Compound, Case, Theory, Remark, Result
COH* → OH* + C* on Si-terminated IrSi(011) (b < a < c setting), -, harmonic transition-state theory on rev-vdW-DF2, this method missed its lab check on barriers, "log10 of the forward rate constant in s⁻¹ (200 °C) 3.0; log10 of the forward rate constant in s⁻¹ (300 °C) 4.7; log10 of the forward rate constant in s⁻¹ (400 °C) 5.9; log10 of the backward rate constant in s⁻¹ (300 °C, per site at unit coverages) 1.6"
amorphous HfO2 with 6.7 OH per nm², "surface Hf atom (bonded to 6 O, and to Cl of the adsorbate; 3.3 Å below the adsorbate-free surface's top heavy atom; one of 2 alike) beside intact adsorbed ZrCl4, coverage 0.84 per nm²", PBEsol ΔSCF on r2SCAN+rVV10 geometries, "its lab check passed, but had no case like this; one small patch, and a learned potential made the glass; a bond of the surface opens; less sure for a transition metal in a compound", core-level Hf 4f7/2 binding-energy shift (relative to the substrate's own line) 0.14 eV
O_W in W(100) (site depth 1.5 Å), relaxed O position: off-site, rev-vdW-DF2, "this method missed its lab check on pure metals; metastable, as a structure with a displaced host atom lies over 1 eV lower", "substitution energy (O taken from gaseous H2O minus H2, W returned to solid W) 0.66 eV; segregation energy (from the like site 4.6 Å deep, negative if this site is favored) -2.59 eV"
amorphous In-Ga-Zn oxide (In:Ga:Zn = 5:1:3), "O atom (bonded to 2 In and 2 Zn at 1.92 to 2.31 Å), defect-free, quenched sample 3", r2SCAN, "such values missed their lab check; a learned potential made the glass; the sign means little, as η is near 1", quadrupole coupling C_Q of ¹⁷O -3.01 MHz; field-gradient asymmetry η 1
SiO2 on Si0.75Ge0.25(001) strained to Si, "Si dangling bond (backed by two Si and one Ge, a centre of the Pb family) near the interface, 0.9 Å into the Si0.75Ge0.25 from interface 1, total charge +1, reaction: Si-H + H on an anion → bare Si + H2", HISS, one path at one site in one model; an end point may not be fully relaxed; the reactants have a lower arrangement; the same calculation in HSE06 missed its lab check, "energy of the initial state relative to the neutral dangling bond alone, H2 in the gas and a hole at the valence edge of Si0.75Ge0.25 -0.48 eV"
an isolated pair of neutral Cl and Cs atoms, "lowest electronic state found, spin-unrestricted", scalar-relativistic MP2, unlike r2SCAN's, net number of unpaired spins (1.3 Å apart) 0.00
*SiH3I → *SiH2I + *H on the Ni/Si-terminated NiSi(111) facet, -, rev-vdW-DF2, this method missed its lab check; DFT didn't follow the whole path, activation barrier from the adsorbed reactant 0.20 eV; energy of the transition state relative to the gas-phase reactant -0.34 eV
bilayer of WSSe (Se-W-S from the bottom) on MoSe2 midway between AbA BaB and AbA CbC stacking, "site letters run upward, cations lowercase and anions uppercase, layers constrained to equal in-plane lattice constants", HSE06-D3(BJ) on r2SCAN+rVV10 geometries, not checked against measurements, electrostatic potential step (vacuum above minus below) -709.1 mV
AbA BaB AcA CaC stacking configuration of 4-layer MoSe2, "site order: bottom to top, uppercase = anion", r2SCAN+rVV10, not checked against measurements, mean electrostatic potential at layer 2's atoms minus layer 1's (from the bottom) 7.0 mV; electron transfer upward from layer 1 to layer 2 -0.10 ×10¹² cm⁻²; mean electrostatic potential at layer 3's atoms minus layer 2's (from the bottom) -47.8 mV; electron transfer upward from layer 2 to layer 3 1.52 ×10¹² cm⁻²; mean electrostatic potential at layer 4's atoms minus layer 3's (from the bottom) -8.7 mV; electron transfer upward from layer 3 to layer 4 0.08 ×10¹² cm⁻²
amorphous InGaZnO4 with a low mass density of 4.75 g cm⁻³, "O atom (bonded to 2 In and 1 Ga at 1.83 to 2.21 Å), quenched sample no. 8, free of defects", r2SCAN, such values missed their lab check; a learned potential made the glass, quadrupole coupling C_Q of ¹⁷O 5.23 MHz; field-gradient asymmetry η 0.27
"tetragonal (P42/nmc) HfO2 with Zr on 50% of the cation sites, with the dopants filling adjacent cation planes in turn, normal to the polar phase's c axis", "stress-free, Hf16Zr16O64 cell", HSE06 on r2SCAN+rVV10 geometries, not checked against measurements, highest filled level relative to the polar Pca21 phase's (aligned at the anions) -0.20 eV; lowest empty level relative to the polar Pca21 phase's (aligned at the anions) 0.11 eV
amorphous Al2O3 with 7.2×10¹⁴ OH/cm², "reaction [C4H9O3P]H* + Mo(NtBu)2(NMe2)2 → [C4H9O3P]Mo(NtBu)2(NMe2)* + HNMe2 (Mo(NtBu)2(NMe2)2 = bis(tert-butylimido)bis(dimethylamido)molybdenum) at a full inhibitor layer of butylphosphonic acid (bound by BuPO3H2 + OH* → PC4H10O3* + H2O; 5.4 per nm²), cell footprint 1.11 nm², gas pressure set to 10 Pa", transition-state theory on r2SCAN+rVV10, not checked against measurements; one patch of a glass that a learned potential made; the reference layer relaxed to a lower form; the slab has a lower form; with estimated vibrations, log10 of the reaction probability per collision (250 °C) -11.4